Calculated properties

Task: estimate the HSE06 on r2SCAN geometries result for an O atom (bonded to 1 Ga and 3 Zn; 3.75 Å from the defect) at interstitial H (charge -1; as H on metal; nearest metals Ga at 1.6 Å, Ga at 2.0 Å, Zn at 2.6 Å, Zn at 3.1 Å and In at 3.3 Å) in a-InGaZnO (In:Ga:Zn = 2:1:3) (remark: such values missed their lab check; a learned potential made the glass; usually not the lowest form at this charge).
Answer: nuclear quadrupole coupling constant C_Q of ¹⁷O -2.54 MHz

Task: estimate the HSE06 on r2SCAN geometries result for an O atom (bonded to 4 In; 3.44 Å from the defect) at an O vacancy holding one H (charge +1; as H on metal; the missing O was bonded to 3 In; nearest metals In at 2.0 Å, In at 2.1 Å, In at 2.2 Å, In at 3.7 Å and In at 3.7 Å) in amorphous indium gallium oxide with an atomic In:Ga ratio of 3:1 (remark: such values missed their lab check; a learned potential made the glass).
Answer: nuclear quadrupole coupling constant C_Q of ¹⁷O -1.22 MHz